DFT results

r²SCAN+rVV10 with HSE06 band edges run on Ge4SeS3 [P-1], Sc on Ge's site, an ordered alloy, on the 2i site with 3 S neighbours at a mean 2.44 Å (remark: a further charge may be stable; this method missed its lab check) finished: highest stable charge = 1 e, lowest stable charge = 0.00 e
ωB97M-V/SMD//B3LYP-D4 run on oxidation by H₂O₂(aq) combined with H₃O⁺ of the gallium-arsenic bond in the Ga(OH)₂(H₂O)-AsH₂ cluster used to model GaAs, 3 extra waters included explicitly, relative to the preassociated etchant at 1 M, multistep oxidation path (remark: this method missed its lab check; probably too high, as this functional overestimates saddles with a long O-O bond; includes the metal's uptake of water; the metal may hold too few waters) finished: Gibbs energy of the second transition state relative to the separated reactants (Ga-O forms, As-O forms, Ga-As breaks, O-O breaks and 2 H transfers, 25 °C) = 70.7 kJ/mol
HISS run on MgO, hafnium on the magnesium site, spin state with total moment 1 μB for defect charge +1 and 2 μB for defect charge 0 (remark: from an extrapolated curve; such values missed their lab check) finished: relaxation energy (charge 0, from the geometry of charge +1) = 1.31 eV, Huang Rhys factor (charge 0, from the geometry of charge +1) = 16
PBEsol on rescaled r²SCAN geometries run on AlRu [Pm-3m], Cu_Ru-N_i pair, CsCl structure type, 108-site supercell model, r = 3.72 Å, 1 common host neighbor, N next to 2 Al and 4 Ru (remark: not checked against measurements) finished: binding energy (positive if they attract) = -0.092 eV
ωB97M-V/SMD//B3LYP-D4 run on aqueous cleavage of the Ge-H bond of GeH3-H by F⁻ with NH4⁺, 1 M pre-complexed etchant, +3 explicit H2O, direct reaction, no adduct formed (remark: this method missed its lab check; ωB97M-V's barriers for Ge and SiGe are far above those from measured etch rates) finished: gas-phase electronic part of the Gibbs energy barrier at 25 °C = 61.3 kJ/mol, continuum solvation part of the Gibbs energy barrier at 25 °C = 49.2 kJ/mol, zero-point part of the Gibbs energy barrier at 25 °C = -3.0 kJ/mol, thermal enthalpy part of the Gibbs energy barrier at 25 °C = 0.6 kJ/mol, entropic (-TΔS) part of the Gibbs energy barrier at 25 °C = 40.6 kJ/mol
r²SCAN run on amorphous mixed oxide of indium, gallium and zinc in the atomic proportions 3:1:2, O atom (bonded to 2 Ga and 1 Zn; 3.29 Å from the defect) at an O vacancy with one H 2.8 Å away (charge -1; as H on metal; the missing O was bonded to 1 In, 1 Ga and 2 Zn; the metals nearest to the vacant site are Ga at 1.5 Å, In at 1.8 Å, Zn at 2.7 Å, Zn at 2.9 Å and Zn at 3.0 Å) (remark: not checked against measurements; a learned potential made the glass; it may ionize in a larger cell; metals trap two of the electrons, and in HSE06 such forms are almost never as stable as charge +1; without the cell's charged background, about 0.2 eV higher per unit of positive charge; with the core hole its sign may differ) finished: initial-state O 1s binding-energy shift (relative to its element's mean in the defect-free film) = -0.32 eV, initial-state O 1s binding-energy shift (relative to the same atom without the defect) = -0.24 eV
r²SCAN-D4//ωB97X-D3(BJ) run on product complex of the gas-phase protolysis Ru(CH3)Cp(CO)2 + HI → Ru(CH3)I(CO)2 + CpH, calculated as a singlet (remark: not checked against measurements) finished: enthalpy at 298 K relative to the separated reactants = 9.6 kJ/mol
HISS run on baddeleyite (ZrO₂), palladium on the zirconium site, spin state with total moment 1 μB for defect charge -3 and 0 μB for defect charge -4 (remark: it has rearranged away from the named sites; a lower electronic state was found; one vibration describes it poorly; such values missed their lab check) finished: Huang Rhys factor (charge -3, from the geometry of charge -4) = 89, effective phonon energy (charge -3, along the -3/-4 configuration coordinate) = 20 meV, Huang Rhys factor (charge -4, from the geometry of charge -3) = 76, effective phonon energy (charge -4, along the -3/-4 configuration coordinate) = 22 meV
r²SCAN run on ordered Hf₀.₅Zr₀.₅O₂ [P2₁], interstitial silver, atomically ordered alloy (remark: the spin is unsure; a lower state may be missing; the guest may have taken a host atom's site) finished: unpaired electrons (charge -1) = 0.0
r²SCAN+rVV10 run on clean Al(111), reaction Co(C5H5)(CO)* → Co(C5H5)* + CO* (further dissociation; following CoCp(CO)2 → Co(C5H5)(CO)* + CO*; the grafted Co is bonded to three Al of the surface), 1.10 nm² simulation cell (remark: not checked against measurements) finished: activation barrier = 0.62 eV, reverse barrier = 0.20 eV
BEEF-vdW on rev-vdW-DF2 geometries run on clean Ir(111), ordered monolayer of the alcohol C4H10O (R-OH → RO* + ½ H2, R = butyl), packing density 3.93 molecules/nm², 1 per supercell (remark: not checked against measurements; a thicker slab probably binds a little more strongly) finished: reaction energy per molecule (from the uncoated surface and the gas, negative if favourable) = 0.12 eV
HSE run on β-Ga2O3 [C2/m], F on O's site next to a vacancy of Ga, on the Ga site with 4 O neighbours at a mean 1.84 Å and the O site with 3 Ga neighbours at a mean 1.91 Å, net spin 1 μB at charge -1 and 0 μB at charge -2, in a metastable form at charge -1 finished: mass-weighted displacement ΔQ between the charge states (-1/-2) = 2.46 amu^½ Å, largest displacement of an atom between the charge states (-1/-2) = 0.14 Å
PBEsol (partly with r²SCAN force constants) + T-matrix and Boltzmann transport run on cubic In₂O₃, interstitial sodium, 1E20 defects/cc, defect charge +1, free-carrier scattering off (remark: the same calculation in r2SCAN missed its lab check on dopants that give free carriers; the defect's scattering is probably a little low) finished: lattice thermal conductivity at 200 K = 19.1 W/(m K), lattice thermal conductivity at 400 K = 8.61 W/(m K), lattice thermal conductivity at 600 K = 5.82 W/(m K)
RPBE//rev-vdW-DF2 run on AlH(CH₃O) adsorbate on D0₂₃-type ZrAl₃(110), Al termination (remark: the same calculation in rev-vdW-DF2 missed its lab check) finished: formation energy (against Al(s), CH4(g), H2O(g) and H2(g)) = -0.14 eV
B3LYP-D4/C-PCM run on the second transition state in the aqueous cleavage of the Si-N bond of Si(OH)3-NHSi(NH2)3 (a cluster model of silicon nitride) by HF with H3O⁺, 3 further explicit waters, etchant at 1 mol/L, its parts already together, associative path; at this point: H transfer finished: Si-N distance (bond to the leaving group) = 1.822 Å, magnitude of the imaginary frequency = 965 cm-1
rev-vdW-DF2 run on atomic N adsorbed on Ru(0001) precovered with 1.3 dmbd per nm², 1.59 nm² cell, dmbd: 2,3-dimethylbutadiene (remark: this method missed its lab check on clean surfaces; the clean surface's cell may differ in width) finished: change in adsorption energy from the clean surface (positive if weaker) = -0.05 eV
r²SCAN run on ordered Si₀.₅Ge₀.₅ [F-43m], PKA on the Si sublattice, primary knock-on atom with 4 bonds to Ge, given 29.7 eV of kinetic energy along [-1 0.15 0.55], 46° from head-on with a bonded neighbor, aimed 1.1 Å wide of the Ge atom 4.5 Å ahead, one 144-atom simulation at 0 K (remark: not checked against measurements) finished: energy stored in the relaxed damage = 2.95 eV
r²SCAN+rVV10//rev-vdW-DF2 run on reaction Ti(HCl)(NH2)CpCl* → Ti(NH2)CpCl* + HCl* on N/Ti-terminated TiN(100) (remark: the same calculation in rev-vdW-DF2 missed its lab check; close to its periodic image, so may depend on the cell's size; a reactant or product has no intact minimum) finished: activation barrier from the adsorbed reactant = 0.27 eV
PBEsol on HSE06 geometries run on C [Fd-3m], tin–magnesium defect pair (Sn_C–Mg_C), charge +2, spin 1, about C3v symmetry, nucleus: Sn with 6 C at 2.01 to 2.29 Å and 1 Mg at 2.25 Å, part of the defect, 2.01 Å from the atom with the most spin (remark: probably depends on the cell's size; the isotropic part lacks core polarization) finished: isotropic ¹¹⁹Sn hyperfine coupling a = 367 MHz, axial ¹¹⁹Sn hyperfine coupling b (A∥ = a + 2b) = 15.7 MHz
HSE06 on r²SCAN geometries run on indium zinc oxide (amorphous, 5 In per 1 Zn), In atom (neighbours O at 2.10, 2.12, 2.13, 2.14 and 2.37 Å; nearest metal In at 3.11 Å; 2.0 Å from the defect) with the most spin in its sphere at an O vacancy with one H 3.6 Å away (charge 0; as H on metal; the missing O was bonded to 4 In; the metals nearest to the vacant site are In at 2.0 Å, In at 2.2 Å, In at 2.4 Å, In at 2.5 Å and In at 3.5 Å) (remark: a learned potential made the glass; it may ionize in a larger cell; this form is never the stable one in HSE06) finished: net s spin on the atom (in its PAW sphere) = 0.056 electrons, net p spin on the atom (in its PAW sphere) = 0.039 electrons, net d spin on the atom (in its PAW sphere) = 0.011 electrons
B3LYP-D4/C-PCM run on second intermediate in the aqueous cleavage of the Si-Si bond of SiH3-SiH3 (a cluster model of silicon) by F⁻, 6 further explicit waters, etchant at 1 mol/L, associative path; at this point: with the bond broken and a new group on the center finished: Si-Si distance (bond to the leaving group) = 3.540 Å, Si-F distance (new bond) = 1.660 Å, angle between the new bond and the bond to the leaving group = 164 degrees
rev-vdW-DF2 run on elementary step cyclo[C(CH₃)N(CH₃)SiHN(CH₃)]* → cyclo[C(CH₃)N(CH₃)SiN(CH₃)]* + H* on the Ni(111) surface (remark: not checked against measurements) finished: reaction energy (each species adsorbed separately) = -0.50 eV
harmonic transition-state theory on RPBE//rev-vdW-DF2 run on reaction Al(C2H5)2(Cp)* → Al(C2H5)2* + (Cp)* on Al/Cu-terminated η2-CuAl(001) (axes b < c < a) (remark: an adsorbate's ring lies on the surface, and has nearly left its metal; the reactant is unbound in this method, so this means little) finished: log10 of the forward rate constant in s⁻¹ (200 °C) = 11.0, log10 of the forward rate constant in s⁻¹ (300 °C) = 11.5, log10 of the forward rate constant in s⁻¹ (400 °C) = 11.8
HISS + transition-state theory with a kT/h prefactor run on SiO2 on Si(110), Si dangling bond (backed by three Si, a centre of the Pb family) near the interface, 0.9 Å into the Si from interface 1, total charge 0, reaction: Si• + NH3 → Si-NH2 + H (remark: one path at one site in one model; the bonds that change differ from those named; the released atom ends up bonded, not free; the products have a lower arrangement; not checked against measurements) finished: log10 of the zero-point-corrected reverse rate per second (at 125 °C) = 8.5, log10 of the zero-point-corrected reverse rate per second (at 400 °C) = 10.6
HSE run on theta-Al₂O₃, vacancy–nitrogen defect pair (V_Al–N_O), charge -1, spin 1/2, on the Al site with 4 O at a mean 1.77 Å and the O site with 3 Al at a mean 1.79 Å, about C1 symmetry, nucleus: Al with 5 O at 1.82 to 1.97 Å and 1 N at 2.02 Å, part of the defect, 2.02 Å from the atom with the most spin (remark: this charge is never the stable one) finished: net spin on the atom (in its Voronoi cell) = 0.001 electrons, net s spin on the atom (in its PAW sphere) = -0.001 electrons, net p spin on the atom (in its PAW sphere) = -0.001 electrons, net d spin on the atom (in its PAW sphere) = 0.001 electrons
r²SCAN+rVV10 run on (111)-cut slab of r-phase (R3) HfO₂ with 5 cationic layers and vacuum on both sides, 5.1 × 5.1 × 5.1 Å indexing cell, 1 HF adsorbed per 44 Å² cell on both top and bottom faces, faces labelled by as-cut polarization (remark: not checked against measurements; the film left that phase as it relaxed, and what it became depends on the search; sensitive to the arrangement of H) finished: vacuum level at the polarization's positive face minus that at its negative face = 0.00 eV
r²SCAN+rVV10 run on α-cristobalite SiO2(101) with 4.9 NH2 per nm², reaction N-H* + SiH2(NEt2)2 → N-SiH2(NEt2)* + HNEt2 (first ligand exchange), 1.63 nm² cell (remark: the surface is metastable, as it has a lower form) finished: length of the new Si-N bond in the product = 1.72 Å
ωB97X-D3(BJ) run on gaseous Re(C2H5)F5 finished: dipole moment = 3.34 D
r²SCAN run on amorphous mixed oxide of indium, gallium and zinc in the atomic proportions 1:1:2, O atom (bonded to 4 Zn; 2.58 Å from the defect) at an O vacancy holding one H (charge -1; as H on metal; the missing O was bonded to 1 In and 3 Zn; nearest metals Zn at 1.7 Å, In at 1.8 Å, Zn at 2.2 Å, Zn at 2.5 Å and Zn at 3.5 Å) (remark: such values missed their lab check; a learned potential made the glass; it may ionize in a larger cell; metals trap two of the electrons, and in HSE06 such forms are almost never as stable as charge +1) finished: quadrupole coupling C_Q of ¹⁷O = 2.22 MHz, field-gradient asymmetry η = 0.40
r²SCAN+rVV10 run on CO₂/Ta(110), clean surface, undissociated, 0.81 molecules/nm² (remark: at best metastable, as a reacted form is lower in r2SCAN+rVV10) finished: deformation energy of the surface = 0.24 eV, deformation energy of the adsorbate = 5.45 eV, interaction energy of the deformed adsorbate and surface = -8.51 eV, nonlocal dispersion term of the adsorption energy = -0.28 eV, zero-point energy change on adsorption = -0.04 eV, highest harmonic wavenumber of the adsorbate = 1210 cm-1
r²SCAN run on indium zinc oxide (amorphous, 1 In per 3 Zn), In atom (bonded to 5 O; to 6 O without the defect; 2.50 Å from the defect) at an O vacancy (charge +2; the missing O was bonded to 1 In and 3 Zn; nearest metals Zn at 2.1 Å, Zn at 2.1 Å, In at 2.5 Å, Zn at 2.8 Å and In at 3.3 Å) (remark: such values missed their lab check, which had only other elements; a learned potential made the glass; the sign means little, as η is near 1) finished: quadrupole coupling C_Q of ¹¹⁵In = -257 MHz, field-gradient asymmetry η = 0.93
r²SCAN+rVV10 run on amorphous phase of As₂Se₃, reaction As-Se + H2 → As-H + H-Se of one molecule with one As-Se bond, at a typical As–Se–As linkage of 91°, breaking bond 2.42 Å, target As bonded to 3 Se, leaving Se to 2 As (remark: this method missed its lab check on reaction energies; a learned potential made the glass; the attacked bond doesn't fully break) finished: reaction energy (from the free gas and the empty glass, negative if favourable) = 1.02 eV